Simulation summary

At the HSE06 hybrid DFT level, Au<sub>2</sub>ScMgSi<sub>2</sub>(11-20) in P-6m2 (4.2 Å film) shows a computed band gap of 0.00 eV.
At the HSE06 hybrid DFT level, Cu<sub>2</sub>Ag<sub>3</sub>(101) in P4/nmm (8.4 Å film) shows a computed band gap of 0.00 eV.
According to HSE06 hybrid DFT, the (010) surface of Zr2NiS4 in Cm (7.3 Å film) has a computed band gap of 1.39 eV.
At the HSE06 hybrid DFT level, HgCd<sub>5</sub>Se<sub>6</sub> in P31m shows a computed band gap of 1.26 eV.
At the PBE0 level, Ga<sub>5</sub>N<sub>3</sub>As<sub>2</sub> in C2 shows a computed band gap of 2.09 eV.
At the r2SCAN meta-GGA level, AgScSrTe<sub>3</sub> in Cmcm shows a computed band gap of 0.72 eV.
At the HSE06 hybrid DFT level, Al<sub>5</sub>As<sub>3</sub>Sb<sub>2</sub>(11-20) in R3m (4.1 Å film) shows a computed band gap of 2.39 eV.
At the HSEsol level, ScYSb<sub>2</sub>(11-20) in P-3m1 (12.6 Å film) shows a computed band gap of 0.00 eV.
According to HSE06 hybrid DFT, Ru<sub>6</sub>Sc<sub>2</sub>B in Fm-3m has a computed band gap of 0.00 eV.
According to DFT (PBEsol), Li3TeF in Pm-3m has a computed band gap of 2.65 eV.
At the HSEsol level, PtSbSe(010) in Pmn2<sub>1</sub> (15.5 Å film) shows a computed band gap of 0.00 eV.
At the r²SCAN+rVV10 level, a sheet of TlCuS in P4/nmm (2 layers) shows a computed band gap of 0.62 eV.
At the HSE12s level, Y5SnS4 in I4/m shows a computed band gap of 0.00 eV.
According to DFT (PBEsol), Ge3SnPb4 in Cm has a computed band gap of 0.00 eV.
At the HSE06 hybrid DFT level, the (10-11) surface of RuPt in R-3m (4.7 Å film) shows a computed band gap of 0.00 eV.
According to HSE06 hybrid DFT, a (110)-cut slab of Ag<sub>4</sub>Au (about 9 Å thick ({210} on the underlying cubic axes), with In for the outermost Ag) has a computed band gap of 0.00 eV.
According to HISS+SOC, W<sub>3</sub>Re<sub>2</sub>Ta<sub>2</sub> in Cm has a computed band gap of 0.00 eV.
At the HSE06 hybrid DFT level, AlGaFe(110) in I4mm (10.7 Å film) shows a computed band gap of 0.00 eV.
According to SOGGA, Al<sub>2</sub>CoY(001) in Cmcm (10.5 Å film) has a computed band gap of 0.00 eV.
According to vdW-DF2, MgScNi in P4/mmm has a computed band gap of 0.00 eV.
According to HSE06 hybrid DFT, ZnRh(110) in Pm-3m (18.9 Å film) has a computed band gap of 0.00 eV.
At the vdW-DF2 level, AuCuCs<sub>2</sub>I<sub>6</sub>(100) in I4/mmm (16.1 Å film) shows a computed band gap of 0.98 eV.
According to N12-SX, Hg<sub>4</sub>MgSTe<sub>4</sub>(100) in I-4m2 (6.8 Å film) has a computed band gap of 1.32 eV.
At the HSE12s level, Ti<sub>6</sub>ZrGe<sub>4</sub> in R-3m shows a computed band gap of 0.00 eV.
At the HSE06 hybrid DFT level, Cd<sub>3</sub>Se<sub>2</sub>Te(010) in Imm2 (6.6 Å film) shows a computed band gap of 2.02 eV.
According to DFT-LDA, CuFe<sub>2</sub>Zr<sub>3</sub> in P4/mmm has a computed band gap of 0.00 eV.
According to HSE06 hybrid DFT, Sn3Pb in I-42d has a computed band gap of 0.00 eV.
According to HSE12s, the (10-10) surface of Sc3Pt4In in R-3m (6.6 Å film) has a computed band gap of 0.00 eV.
According to HSE12s, a (10-10)-cut slab of AlCu<sub>2</sub>Ba (about 7 Å thick (on the ordered crystal's own axes), with Au for the outermost Cu) has a computed band gap of 0.00 eV.
At the DFT (PBEsol) level, Ga<sub>3</sub>SiCP<sub>3</sub> in Pm shows a computed band gap of 0.15 eV.
At the HSE06 hybrid DFT level, AlMo(100) in P4/nmm (9.6 Å film) shows a computed band gap of 0.00 eV.
According to HSE06 hybrid DFT, a (001)-cut slab of InZn<sub>2</sub>La (about 8 Å thick (on the ordered crystal's own axes)) has a computed band gap of 0.00 eV.